First-principles data

compound & space group & case & theory & remark & result \\
\hline
gas-phase dissociation Ni(CO)3(NCMe)⁺ → Ni(CO)3 + MeCN⁺ & - & NCMe: acetonitrile & ωB97M-V//ωB97X-D3(BJ) & not checked against measurements; the double hybrid and the other functionals disagree; far from the other functionals & reaction energy for dissociation at 0 K 5.90 eV \\
O vacancy near the amorphous Al₂O₃/amorphous In₃GaZn₂O₈ interface & - & 0.6 Å deep in a-In₃GaZn₂O₈ from interface 2, bonded to 1 Al, 1 Ga and 1 In, for E_F at the valence band edge of a-In₃GaZn₂O₈ and O₂ molecules as the reservoir & HSE & one site in one model; not checked against measurements & defect formation energy in charge state +1 2.59 eV; defect formation energy in charge state 0 4.88 eV \\
a-InGaZnO (In:Ga:Zn = 1:3:2) & - & Ga atom (neighbours O at 1.89, 1.98, 2.06 and 2.18 Å; H at 1.65 Å; nearest metal Zn at 2.81 Å; 1.65 Å from the defect) at interstitial H (charge -1; as H on metal; nearest metals Ga at 1.6 Å, Zn at 2.0 Å, Ga at 2.6 Å, Ga at 2.9 Å and Ga at 3.0 Å) & LAK ΔSCF on r2SCAN geometries & not checked against measurements; a learned potential made the glass; usually not the lowest form at this charge; without the cell's charged background, about 0.2 eV higher per unit of positive charge & core-electron binding energy shift ΔCEBE of Ga 2p from the Ga mean in the defect-free film -0.08 eV \\
4H-SiC (space group P6₃mc) in which In replaces 6.25% of the C atoms (3.0×10²¹ cm⁻³) & - & periodic array of neutral dopants, site beside 4 Si (hexagonal), at the undoped r2SCAN lattice, site symmetry 3m & r²SCAN & not checked against measurements; another form is close in energy, and other methods may prefer it & c-axis strain ε_c for an unconstrained cell 3.541 %; in-plane lattice strain (⊥ c) on relaxing the cell 1.492 %; linear lattice strain per unit dopant concentration 7.19 Å³; theoretical change in E_g due only to the lattice strain from the dopants -0.100 eV \\
amorphous SiO₂ with a methylated surface, used as a model of SiOCH, having 2.8 Si-CH₃ and 1.4 OH per square nanometer & - & reaction O-H* + SiMe3Cl → O-SiMe3* + HCl (SiMe3Cl = chlorotrimethylsilane), in-plane cell area 1.45 nm² & rev-vdW-DF2//r2SCAN+rVV10 & not checked against measurements; one patch of a glass that a learned potential made; the slab may have a lower form & ΔE_r for forming the adsorbed products from the non-interacting reactants -0.60 eV; reaction energy including product desorption, relative to the separated reactants -0.28 eV; energy cost of desorbing the volatile by-product 0.32 eV \\
an isolated pair of neutral Al and Zn atoms & - & lowest electronic state found, head-on collision, by centre-of-mass energy & scalar-relativistic LDA & not checked against measurements & distance of closest approach r_0 at E = 1000 eV 0.4559 Å; distance of closest approach r_0 at E = 3000 eV 0.303 Å \\
ScRuSi & Pnma & r2SCAN structure, axes b < a < c & HSE & - & (ρ₀λ)_a, constant mean free path 25.5 ×10⁻¹⁶ Ω m²; ρ₀λ product along b (constant mean free path approximation) 10.1 ×10⁻¹⁶ Ω m²; product of bulk resistivity and electron mean free path for current along c, with constant mean free path 13.1 ×10⁻¹⁶ Ω m²; ρλ (constant λ, from direction-averaged σ) 14.0 ×10⁻¹⁶ Ω m² \\
a-InGaZnO (In:Ga:Zn = 5:1:6) & - & In atom (with a share of the trapped electrons; neighbours O at 2.13, 2.17 and 2.25 Å; nearest metal Zn at 2.64 Å; 1.4 Å from the defect) at an O vacancy (charge 0; the missing O was bonded to 2 In and 2 Zn; nearest metals In at 1.4 Å, Zn at 2.2 Å, Zn at 2.6 Å, Zn at 2.6 Å and In at 2.7 Å) & r²SCAN & not checked against measurements; a learned potential made the glass; with the core hole its sign may differ & In 1s binding energy shift without final-state effects, relative to the In average in the defect-free film 0.47 eV; In 1s BE shift (initial state only, same atom, defective minus pristine) 0.18 eV \\
ionization of [Co(C₆H₆O₇)(H₂O)₃] in water to its conjugate base [Co(C₆H₅O₇)(H₂O)₃]⁻ and H⁺ & - & ligand, in any protonation state: citrate & ωB97M-V/SMD//B3LYP-D4 with no outer waters and a literature proton hydration energy & this method missed its lab check; the method's mean absolute error on like measurements is 4.1 log units & acid ionization constant (pK_a) at 25 °C 2.6; Δ_rG° at 25 °C 15.1 kJ mol⁻¹ \\
H_i in an a-HfO₂ stack with TaN(001) electrodes on both sides & - & 3.2 Å into the electrode, measured from interface 1, 8.0×10¹³/cm² & GGA-PBEsol & one site in one model & Bader charge of the H atom -0.51 e \\
(Al, Ta):ZrO₂, antipolar orthorhombic Pbca, Al/(all cations) = 3.12%, Ta/(all cations) = 3.12% & - & no applied stress, one SQS realization with cell contents Zr₃₀AlTaO₆₄ & r2SCAN+rVV10 & not checked against measurements & shortest pseudocubic lattice parameter 5.018 Å; intermediate edge length of the pseudocubic cell 5.069 Å; largest pseudocubic lattice parameter 5.239 Å \\
O vacancy near the amorphous HfO₂/amorphous Al₂O₃ interface & - & layer: amorphous Al₂O₃, distance from interface 2: 5.1 Å, bonded atoms: 3 Al & HSE & one site in one model; a metastable level; not converged with the cell's size; this method missed its lab check; includes rebonding & Franck–Condon (vertical) transition level from charge +1 to 0, above E_v of a-HfO₂ 4.77 eV; structural relaxation energy after vertical charging, q = +1 to q = 0 1.48 eV; Franck–Condon (vertical) transition level from charge 0 to +1, above E_v of a-HfO₂ 1.46 eV; structural relaxation energy after vertical charging, q = 0 to q = +1 1.83 eV; ΔQ between the relaxed geometries of charge states +1 and 0 11.8 amu^½ Å \\
H at an interstitial site in amorphous In-Ga oxide (In:Ga = 2:1 at. ratio) & - & 180-atom supercell, sample 3, E_F at the CBM, referenced to ½H₂ & HSE & a learned potential made the glass; not checked against measurements; includes a lasting rearrangement of the glass & E_form at the most stable site (OH beside 2 trapped e⁻, q = -1) 0.25 eV \\
the gas-phase dissociative ionization e⁻ + MoOBr → MoBr + O⁺ + 2 e⁻ & - & - & B2GP-PLYP-D3(BJ)//ωB97X-D3(BJ) & not checked against measurements & thermochemical threshold at 0 K 19.99 eV \\
P42/nmc tetragonal HfO₂:(Nb,N), Nb on 3.12% of cation sites, N on 1.56% of anion sites & - & no applied stress, one SQS realization with cell contents Hf₃₁NbO₆₃N & r²SCAN & not checked against measurements; the tetragonal cell is distorted, and is tetragonal only on average & shortest pseudocubic lattice parameter 5.066 Å; intermediate edge length of the pseudocubic cell 5.087 Å; largest pseudocubic lattice parameter 5.214 Å \\
monoclinic HfO₂ & - & Cu incorporated on the Hf sublattice, total magnetic moment 2 μB for q = +1 and 1 μB for q = 0 & DD-r2SCAN & the same atoms are lower as another defect; the spin is unsure & mass-weighted atomic displacement between the relaxed +1 and 0 charge states 3.26 amu^½ Å; maximum atomic displacement between charge states +1 and 0 0.18 Å \\